According to DFT-r2SCAN, Nb₄Fe₂Sr₃O₁₁ (P4/mmm) (remark: the magnetic order is undecided) has a total magnetic moment per atom of 0.0 Bohr magnetons per atom.